Compound  Case  Functional  Remark  ¹⁷O C_Q [MHz]  EFG asymmetry parameter η
amorphous In-Ga-Zn-O (In:Ga:Zn = 5:1:6)  O atom (neighbours Ga at 1.89 Å (which has 5 O), Zn at 1.94 Å (4 O), Zn at 2.07 Å (5 O), In at 2.21 Å (5 O); 3.53 Å from the defect) at interstitial H (charge -1; as H on metal; nearest metals In at 1.9 Å, In at 1.9 Å, In at 2.8 Å, Zn at 3.0 Å and Zn at 3.2 Å)  r²SCAN  such values missed their lab check; a learned potential made the glass; usually not the lowest form at this charge  1.37  0.66
amorphous In-Ga-Zn oxide (In:Ga:Zn = 1:3:6)  O atom (bonded to 1 Ga and 2 Zn; 1.78 Å from the defect) at interstitial H (charge +1; as a hydroxyl; nearest metals Zn at 2.4 Å, Zn at 2.5 Å, Zn at 2.5 Å, Zn at 2.6 Å and Ga at 2.8 Å)  r²SCAN  such values missed their lab check; a learned potential made the glass  -3.66  0.88